Computed values

Task: estimate the PBE result for the (001) facet of TiN (8.4 Å film) (remark: doubtful: it includes the strain energy of another functional's geometry).
Answer: surface formation energy 1.24 J m⁻²

Q: What does PBE give for the (001) facet of rocksalt ZnO (10.8 Å film)?
A: The surface formation energy is 0.59 J m⁻².